rev-vdW-DF2 run on bare Ir(111) surface, ordered monolayer of the phosphonic acid C18H39O3P (R-PO(OH)2 → RPO3H* + ½ H2, R = octadecyl), packing density 3.93 molecules/nm², 1 per supercell (remark: this kind of calculation missed its lab check; such tilts were far too large) finished: cant angle of the chains from the surface normal = 47 °
rev-vdW-DF2 run on unpassivated (110) face of rutile-structured TiO2, ordered monolayer of the thiol C6H5F9S (R-SH → RS* + H*, R = 1H,1H,2H,2H-perfluorohexyl, H* on a surface anion), packing density 2.61 molecules/nm², 1 per supercell (remark: this kind of calculation missed its lab check; sensitive to the slab's thickness; such tilts were far too large) finished: cant angle of the chains from the surface normal = 52 °
rev-vdW-DF2 run on bare Rh(111) surface, ordered monolayer of the phosphonic acid C4H11O3P (R-PO(OH)2 → RPO3* + H2, R = butyl), packing density 3.22 molecules/nm², 1 per supercell (remark: this kind of calculation missed its lab check; such tilts were far too large) finished: cant angle of the chains from the surface normal = 76 °
rev-vdW-DF2 run on Ge(100)-(2×1), with one H on each dimer atom, ordered monolayer of the alkene C13H26O (Ge-H* + R-CH=CH2 → Ge-CH2CH2R*, R = 11-hydroxyundecyl), 3.13 molecules per nm², 1 per cell (remark: this kind of calculation missed its lab check; such tilts were far too large) finished: cant angle of the chains from the surface normal = 58 °
rev-vdW-DF2 run on H/Si(111) (1 ML, on-top sites), ordered monolayer of the alkene C8H7F9 (Si-H* + R-CH=CH2 → Si-CH2CH2R*, R = 1H,1H,2H,2H-perfluorohexyl), packing density 2.61 molecules/nm², 1 per supercell (remark: this kind of calculation missed its lab check; such tilts were far too large) finished: cant angle of the chains from the surface normal = 52 °
rev-vdW-DF2 run on bare monoclinic ZrO2(-111) substrate, ordered monolayer of the phosphonic acid C6H2F5O3P (R-PO(OH)2 → RPO3H* + H*, R = pentafluorophenyl, H* on a surface anion), packing density 2.25 molecules/nm², 1 per supercell (remark: this kind of calculation missed its lab check; such tilts were far too large; protons moved, so the layer isn't quite the equation's product) finished: cant angle of the chains from the surface normal = 14 °
rev-vdW-DF2 run on bare Al(111), ordered monolayer of the sulfonic acid C10H5F17O3S (R-SO3H → RSO3* + ½ H2, R = 1H,1H,2H,2H-perfluorodecyl), 2.9 molecules per nm², 1 per cell (remark: this kind of calculation missed its lab check; such tilts were far too large) finished: cant angle of the chains from the surface normal = 46 °
rev-vdW-DF2 run on bare Au(111) surface, ordered monolayer of the sulfonic acid C4H10O3S (R-SO3H → RSO3* + ½ H2, R = butyl), packing density 4.58 molecules/nm², 1 per supercell (remark: this kind of calculation missed its lab check; such tilts were far too large; without the herringbone reconstruction) finished: cant angle of the chains from the surface normal = 41 °
rev-vdW-DF2 run on bare Pt(111) surface, ordered monolayer of the alkyne C20H38 (R-C≡CH → RCC* + ½ H2, R = octadecyl), packing density 5 molecules/nm², 1 per supercell (remark: this kind of calculation missed its lab check; such tilts were far too large) finished: cant angle of the chains from the surface normal = 35 °
rev-vdW-DF2 run on bare W(110) surface, ordered monolayer of the phosphonic acid C7H9O3P (R-PO(OH)2 → RPO3H* + ½ H2, R = benzyl), packing density 3.54 molecules/nm², 1 per supercell (remark: this kind of calculation missed its lab check; such tilts were far too large) finished: cant angle of the chains from the surface normal = 65 °
rev-vdW-DF2 run on hydroxylated m-HfO2(-111) (terminal OH: 2.3 per nm², bridging OH: 2.3 per nm²), ordered monolayer of the aminosilane C14H16F17NSi (O-H* + R-SiMe2(NMe2) → O-SiMe2R* + HNMe2, R = 1H,1H,2H,2H-perfluorodecyl), packing density 2.29 molecules/nm², 1 per supercell (remark: this kind of calculation missed its lab check; such tilts were far too large) finished: cant angle of the chains from the surface normal = 52 °
rev-vdW-DF2 run on bare (0001) surface of θ-TaN ending in an Ta layer, ordered monolayer of the thiol C6H6S (R-SH → RS* + ½ H2, R = phenyl), packing density 3.36 molecules/nm², 1 per supercell (remark: this kind of calculation missed its lab check; such tilts were far too large; a ring has leant over, and binds through its carbons) finished: cant angle of the chains from the surface normal = 65 °
rev-vdW-DF2 run on bare TiC(100), ordered monolayer of the thiol C4H10S (R-SH → RS* + ½ H2, R = butyl), 5.36 molecules per nm², 1 per cell (remark: this kind of calculation missed its lab check; such tilts were far too large) finished: cant angle of the chains from the surface normal = 24 °
rev-vdW-DF2 run on bare tetragonal SrTiO3(001), TiO2-ended, ordered monolayer of the phosphonic acid C8H19O3P (R-PO(OH)2 → RPO3H* + H*, R = octyl, H* on a surface anion), packing density 3.3 molecules/nm², 1 per supercell (remark: this kind of calculation missed its lab check; such tilts were far too large) finished: cant angle of the chains from the surface normal = 56 °